Calculated properties

Compound, Symmetry, Case, Theory, Result
tetragonal GaAgMg2Se4, "I-42m, #121", +2.25% shear strain between [100] and [001], LDA, E_strain 1.048 meV per atom; σ_shear 0.585 GPa
B1 zinc monoxide, -, +1% uniaxial strain along [001], TPSS, E_strain 0.304 meV per atom; uniaxial stress (tension positive) 1.580 GPa
tetragonal AlBN2, "P-4m2, #115", +0.75% biaxial strain in the (110) plane, BLYP, E_strain 1.287 meV per atom; average of the two in-plane principal stresses (tension taken as positive) 3.364 GPa
tetragonal copper zinc tin sulphide, "I-4, #82", -1.5% uniaxial strain along [001], r2SCAN, E_strain 0.735 meV per atom; uniaxial stress (tension positive) -0.786 GPa